First-principles data

2-cation-layer free-standing (0001) slab of hexagonal wurtzite AlN (P63mc), 2×2 in-plane cell, positive termination decorated with F⁻ and negative termination with H⁺, 3 of each per 33 Å²
functional: one-shot HSE06 on r2SCAN+rVV10 orbitals and geometries
remark: this method missed its lab check; sensitive to the arrangement of H; the k-mesh can miss a band edge
E$_{vac}$ − E$_{VBM}$(bulk) at the positive polar surface: 8.11 eV

vacuum-separated ZrO$_{2}$ (101) slab containing 6 cation planes and constructed from the tetragonal structure (space group P42/nmc), hkl for a 3.6 × 3.6 × 5.2 Å cell, adsorbate-free, 2 Zr → Sm substitution + 1 O vacancy per 45 Å² cell, Sm in cation layer 1 from the surface
functional: one-shot HSE06 on r2SCAN+rVV10 orbitals and geometries
remark: not checked against measurements; the k-mesh can miss a band edge; 4f levels left out
depth of the valence band maximum below the vacuum level of the face near the dopants: 7.27 eV
ionization energy at the surface far from the dopants: 7.86 eV
electron affinity (EA) at the face closest to the dopants: 1.79 eV
electron affinity (EA) at the face farther from the dopants: 2.38 eV
computed E$_{gap}$ (counting any surface states): 5.5 eV